rhombohedral gallium telluride (GaTe) (R-3m, rhombohedral) by HSE06 + spin-orbit coupling → undoped Seebeck coefficient with scattering by density of states (300 K) 538 μV/K
tetragonal Nb2CuSrO6F (I-4m2, tetragonal) by HSE06 + spin-orbit coupling → undoped Seebeck coefficient with scattering by density of states (600 K) -1123 μV/K
monoclinic titanium niobium oxide (TiNb2O7) (Cm, monoclinic) by r²SCAN + spin-orbit coupling (remark: The holes are so heavy that they may hop rather than move in bands, which the calculation assumes) → undoped Seebeck coefficient with scattering by density of states (900 K) -1034 μV/K
monoclinic Sn2Hg2Sr (C2/m, monoclinic) by r²SCAN + spin-orbit coupling (remark: The undoped crystal's own electrons and holes change the coefficient by 10 μV/K or more up to 10²¹ per cm³ at 300 K, up to 10²¹ at 600 K and up to 10²¹ at 900 K, and the second set's often at heavier doping and lower temperature too. Those values, of which some even have their sign reversed, hang on the overlap, and on giving electrons and holes the same relaxation time. r2SCAN can close a real gap) → undoped Seebeck coefficient with scattering by density of states (300 K) -4 μV/K, undoped Seebeck coefficient with scattering by density of states (600 K) -2 μV/K, undoped Seebeck coefficient with scattering by density of states (900 K) -1 μV/K
half-Heusler TiPtGe (F-43m) by HSE06 + spin-orbit coupling → undoped Seebeck coefficient with scattering by density of states (900 K) 496 μV/K
tetragonal Bi2Sr2Ba2S (I4/mmm, tetragonal) by HSE06 + spin-orbit coupling → undoped Seebeck coefficient with scattering by density of states (600 K) -345 μV/K, undoped Seebeck coefficient with scattering by density of states (900 K) -228 μV/K
orthorhombic PtYGe2 (Immm, orthorhombic) by r²SCAN + spin-orbit coupling (remark: The undoped crystal's own electrons and holes change the coefficient by 10 μV/K or more up to 10²¹ per cm³ at 300 K, up to 10²¹ at 600 K and up to 10²¹ at 900 K, and the second set's often at heavier doping and lower temperature too. Those values hang on the overlap, and on giving electrons and holes the same relaxation time. HSE06 gives these bands no gap) → undoped Seebeck coefficient with scattering by density of states (300 K) -3 μV/K, undoped Seebeck coefficient with scattering by density of states (600 K) 4 μV/K, undoped Seebeck coefficient with scattering by density of states (900 K) 9 μV/K
orthorhombic copper(II) sulfide (Cmcm, orthorhombic) by r²SCAN + spin-orbit coupling (remark: The undoped crystal's own electrons and holes change the coefficient by 10 μV/K or more up to 10²¹ per cm³ at 300 K, up to 10²¹ at 600 K and up to 10²¹ at 900 K, and the second set's often at heavier doping and lower temperature too. Those values hang on the overlap, and on giving electrons and holes the same relaxation time. r2SCAN can close a real gap. HSE06 gives these bands no gap) → undoped Seebeck coefficient with scattering by density of states (600 K) 3 μV/K
tetragonal Ti2La2O5S2 (I4/mmm, tetragonal) by HSE06 + spin-orbit coupling → undoped Seebeck coefficient with scattering by density of states (900 K) 28 μV/K
triclinic TaZnO3 (P-1, triclinic) by r²SCAN + spin-orbit coupling → undoped Seebeck coefficient with scattering by density of states (900 K) -697 μV/K
orthorhombic indium sulfide (In2S3) (Cmc21, orthorhombic) by r²SCAN + spin-orbit coupling → undoped Seebeck coefficient with scattering by density of states (900 K) -912 μV/K
tetragonal CuPS3 (P42/mnm, tetragonal) by r²SCAN + spin-orbit coupling (remark: The undoped crystal's own electrons and holes change the coefficient by 10 μV/K or more up to 10¹⁸ per cm³ at 900 K, and the second set's often at heavier doping and lower temperature too. Those values hang on the gap, and on giving electrons and holes the same relaxation time. r2SCAN usually makes a gap too narrow) → undoped Seebeck coefficient with scattering by density of states (600 K) 171 μV/K
tetragonal Al2InAg3Se6 (I-4, tetragonal) by HSE06 + spin-orbit coupling → undoped Seebeck coefficient with scattering by density of states (900 K) -962 μV/K
rhombohedral BiSb3Te6 (R3m, rhombohedral) by r²SCAN + spin-orbit coupling (remark: The undoped crystal's own electrons and holes change the coefficient by 10 μV/K or more up to 10¹⁹ per cm³ at 300 K, up to 10¹⁹ at 600 K and up to 10²⁰ at 900 K, and the second set's often at heavier doping and lower temperature too. Those values hang on the gap, and on giving electrons and holes the same relaxation time. r2SCAN usually makes a gap too narrow. HSE06 gives these bands a gap of 0.13 eV) → undoped Seebeck coefficient with scattering by density of states (300 K) 16 μV/K
Cd2GeP4 (Pnma) by HSE06 + spin-orbit coupling → undoped Seebeck coefficient with scattering by density of states (900 K) -18 μV/K
monoclinic Ca4GeN4 (P21/c, monoclinic) by r²SCAN + spin-orbit coupling → undoped Seebeck coefficient with scattering by density of states (900 K) -987 μV/K
monoclinic Ca3Sr2Sb4 (P21/c, monoclinic) by r²SCAN + spin-orbit coupling (remark: The undoped crystal's own electrons and holes change the coefficient by 10 μV/K or more up to 10¹⁸ per cm³ at 300 K, up to 10²⁰ at 600 K and up to 10²⁰ at 900 K, and the second set's often at heavier doping and lower temperature too. Those values, of which some even have their sign reversed, hang on the gap, and on giving electrons and holes the same relaxation time. r2SCAN usually makes a gap too narrow. HSE06 gives these bands a gap of 0.52 eV) → undoped Seebeck coefficient with scattering by density of states (900 K) -21 μV/K
rhombohedral Ga2MgSe2S2 (R-3m, rhombohedral) by r²SCAN + spin-orbit coupling → undoped Seebeck coefficient with scattering by density of states (900 K) -976 μV/K
tetragonal MgP2 (P43212, tetragonal) by r²SCAN + spin-orbit coupling → undoped Seebeck coefficient with scattering by density of states (900 K) -877 μV/K
6-MnP4 (P-1) by r²SCAN + spin-orbit coupling (remark: The undoped crystal's own electrons and holes change the coefficient by 10 μV/K or more up to 10¹⁸ per cm³ at 600 K and up to 10¹⁹ at 900 K, and the second set's often at heavier doping and lower temperature too. Those values hang on the gap, and on giving electrons and holes the same relaxation time. r2SCAN usually makes a gap too narrow) → undoped Seebeck coefficient with scattering by density of states (300 K) 868 μV/K
orthorhombic AgYBaS3 (Cmcm, orthorhombic) by r²SCAN + spin-orbit coupling → undoped Seebeck coefficient with scattering by density of states (900 K) -794 μV/K
Sc2Rh5GaB2 (P4/mbm) by r²SCAN + spin-orbit coupling (remark: The undoped crystal's own electrons and holes change the coefficient by 10 μV/K or more up to 10²¹ per cm³ at 300 K, up to 10²¹ at 600 K and up to 10²¹ at 900 K, and the second set's often at heavier doping and lower temperature too. Those values hang on the overlap, and on giving electrons and holes the same relaxation time. r2SCAN can close a real gap) → undoped Seebeck coefficient with scattering by density of states (300 K) -3 μV/K, undoped Seebeck coefficient with scattering by density of states (600 K) -6 μV/K, undoped Seebeck coefficient with scattering by density of states (900 K) -7 μV/K
cubic InBiBa2O6 (Fm-3m, cubic) by HSE06 + spin-orbit coupling → undoped Seebeck coefficient with scattering by density of states (600 K) -682 μV/K
tetragonal Bi4Ba8H2O (I4/mmm, tetragonal) by r²SCAN + spin-orbit coupling (remark: The undoped crystal's own electrons and holes change the coefficient by 10 μV/K or more up to 10¹⁸ per cm³ at 600 K and up to 10¹⁹ at 900 K, and the second set's often at heavier doping and lower temperature too. Those values hang on the gap, and on giving electrons and holes the same relaxation time. r2SCAN usually makes a gap too narrow) → undoped Seebeck coefficient with scattering by density of states (300 K) -68 μV/K
tetragonal BiBa5SbO2 (P4/mmm, tetragonal) by r²SCAN + spin-orbit coupling (remark: The undoped crystal's own electrons and holes change the coefficient by 10 μV/K or more up to 10¹⁸ per cm³ at 600 K and up to 10¹⁹ at 900 K, and the second set's often at heavier doping and lower temperature too. Those values, of which some even have their sign reversed, hang on the gap, and on giving electrons and holes the same relaxation time. r2SCAN usually makes a gap too narrow. HSE06 gives these bands a gap of 0.52 eV) → undoped Seebeck coefficient with scattering by density of states (300 K) 18 μV/K
monoclinic InSb3S6 (P21/m, monoclinic) by r²SCAN + spin-orbit coupling (remark: The undoped crystal's own electrons and holes change the coefficient by 10 μV/K or more up to 10¹⁸ per cm³ at 900 K, and the second set's often at heavier doping and lower temperature too. Those values hang on the gap, and on giving electrons and holes the same relaxation time. r2SCAN usually makes a gap too narrow. HSE06 gives these bands a gap of 1.73 eV) → undoped Seebeck coefficient with scattering by density of states (600 K) -958 μV/K
YbB6 (Pm-3m) by HSE06 + spin-orbit coupling → undoped Seebeck coefficient with scattering by density of states (300 K) -125 μV/K, undoped Seebeck coefficient with scattering by density of states (600 K) -143 μV/K, undoped Seebeck coefficient with scattering by density of states (900 K) -119 μV/K
ZnSiP (C2/m) by HSE06 + spin-orbit coupling → undoped Seebeck coefficient with scattering by density of states (300 K) -98 μV/K
SrMg2Bi2 (P-3m1) by r²SCAN + spin-orbit coupling (remark: The undoped crystal's own electrons and holes change the coefficient by 10 μV/K or more up to 10¹⁸ per cm³ at 600 K and up to 10¹⁹ at 900 K, and the second set's often at heavier doping and lower temperature too. Those values hang on the gap, and on giving electrons and holes the same relaxation time. r2SCAN usually makes a gap too narrow. HSE06 gives these bands a gap of 0.50 eV) → undoped Seebeck coefficient with scattering by density of states (300 K) -220 μV/K, undoped Seebeck coefficient with scattering by density of states (600 K) 174 μV/K
monoclinic BiLaS3 (P21/m, monoclinic) by HSE06 + spin-orbit coupling → undoped Seebeck coefficient with scattering by density of states (600 K) -968 μV/K
TiP-type HfAs by r²SCAN + spin-orbit coupling (remark: The undoped crystal's own electrons and holes change the coefficient by 10 μV/K or more up to 10²¹ per cm³ at 300 K, up to 10²¹ at 600 K and up to 10²¹ at 900 K, and the second set's often at heavier doping and lower temperature too. Those values, of which some even have their sign reversed, hang on the overlap, and on giving electrons and holes the same relaxation time. r2SCAN can close a real gap. HSE06 gives these bands no gap) → undoped Seebeck coefficient with scattering by density of states (300 K) -8 μV/K, undoped Seebeck coefficient with scattering by density of states (600 K) -8 μV/K
PbSb2Te4 (R-3m) by r²SCAN + spin-orbit coupling (remark: The undoped crystal's own electrons and holes change the coefficient by 10 μV/K or more up to 10¹⁸ per cm³ at 300 K, up to 10¹⁹ at 600 K and up to 10²⁰ at 900 K, and the second set's often at heavier doping and lower temperature too. Those values hang on the gap, and on giving electrons and holes the same relaxation time. r2SCAN can close a real gap. HSE06 gives these bands a gap of 0.12 eV) → undoped Seebeck coefficient with scattering by density of states (300 K) -10 μV/K, undoped Seebeck coefficient with scattering by density of states (600 K) -14 μV/K, undoped Seebeck coefficient with scattering by density of states (900 K) -17 μV/K